AlGa2Sc(0001) slab (space group P-3m1, No. 164) by r2SCAN → work function φ 4.31 eV
NRe2W(0001) slab (space group P-6m2, No. 187) by r2SCAN → work function φ 5.67 eV
Er2RhSi3(001) slab (space group Fddd, No. 70) by r2SCAN+rVV10 → work function φ 2.46 eV
Sc3IrO (space group Cmcm), (110) surface by r2SCAN → work function φ 3.33 eV
FeHfSn(100) slab (space group F-43m, No. 216) by r2SCAN → work function φ 3.52 eV
ordered Zr0.5Ti0.5N(10-13) slab (space group P63/mmc, No. 194) by r2SCAN → work function φ 3.16 eV
AlRu6Si2Ti3(011) slab (space group Immm, No. 71) by r2SCAN → work function φ 4.14 eV
AcGe2Ru2(110) slab (space group Fddd, No. 70) by r2SCAN → work function φ 3.74 eV
Mg2FeIr5B2 (space group P4/mbm), (110) surface by r2SCAN → work function φ 4.32 eV
BeGa4Ir6Zn(110) slab (space group P4mm, No. 99) by r2SCAN → work function φ 5.08 eV
Ta10C9 (space group C2/m), (111) surface by r2SCAN → work function φ 3.78 eV
AsGa2Ge9Ta6(10-1) slab (space group C2, No. 5) by r2SCAN → work function φ 4.37 eV
CoPTb(10-12) slab (space group P63/mmc, No. 194), non-spin-polarized by r2SCAN → work function φ 3.71 eV
AlCuNi2(331) slab (space group Fm-3m, No. 225) by r2SCAN → work function φ 4.68 eV
Ru2Si(210) slab (space group Pnma, No. 62) by r2SCAN → work function φ 4.87 eV
B5IrNbPtTi(0001) slab (space group P-3m1, No. 164) by r2SCAN → work function φ 5.22 eV